Computed values

Within r²SCAN, a (001) film of Co2PtNi2 (about 8 Å thick ({110} on the underlying tetragonal axes), with Pd for the outermost Co) is found to have a net spin moment of 0.87 μ_B/atom.

Within GGA-PBEsol, BaOsF6(11-20) surface (space group R-3m) (film 11.3 angstroms in thickness) is found to have a net spin moment of 0.25 μ_B/atom.

Within r²SCAN, MnFe3Ni (space group R3m) is found to have a net spin moment of 2.54 μ_B/atom.

Within DFT-LDA, RhCo4(001) surface (space group I4/mmm) (film 8.7 angstroms in thickness) is found to have a net spin moment of 1.43 μ_B/atom.

A 2D form of Ca2MnI6 (space group R-3) (2-layer) was studied in rVV10, where its net spin moment equals 0.56 μ_B/atom.

Cr2CoB2 (space group P4/mbm) was studied in HSE, where its net spin moment equals 0.99 μ_B/atom.

Fe8N(101) surface (space group I4/mmm) (film 16.5 angstroms in thickness) was studied in r²SCAN, where its net spin moment equals 2.40 μ_B/atom.

Within MS1, Fe2Co2Al7(010) surface (space group C2/m) (film 7.4 angstroms in thickness) is found to have a net spin moment of 0.44 μ_B/atom.

Within PBEsol+SOC, the (001) surface of rock-salt CrN (space group Fm-3m) (6.1 Å film) (remark: not the ground state) is found to have a net spin moment of 0.90 μ_B/atom.

Within GGA-PBEsol, Co3Pd3Ni(11-20) surface (space group R3m) (film 6.5 angstroms in thickness) is found to have a net spin moment of 1.03 μ_B/atom.

LaCo2P2(100) surface (space group P4/nmm) (film 4.0 angstroms in thickness) was studied in r²SCAN+rVV10 (remark: doubtful), where its net spin moment equals 0.14 μ_B/atom.

Within HSE, Co4Ni5Cu (space group Cm) is found to have a net spin moment of 1.14 μ_B/atom.